DFT results

ωB97M-V//ωB97X-D3(BJ) predicts that gaseous Cu(acac)(thf) (name: (acetylacetonato)(tetrahydrofuran)copper) has a Cu 3d character of the vertically ionized orbital of 59 %, an O 2p character of the vertically ionized orbital of 28 %, a Cu 4s character of the vertically ionized orbital of 5 %, a C 2p character of the vertically ionized orbital of 4 % and an RMS radius of the vertically ionized orbital of 1.6 angstrom.